Computed values

formula; symmetry; theory; average volume per atom [Å^3/atom]
CsMn2SbBr2; P222; r2SCAN+rVV10; 30.8
Mn2WO4; No. 14; r2SCAN+U; 11.4
Mo2O3; No. 182; r2SCAN+U; 11.8
FePdPt6; Fm-3m; r2SCAN meta-GGA; 14.9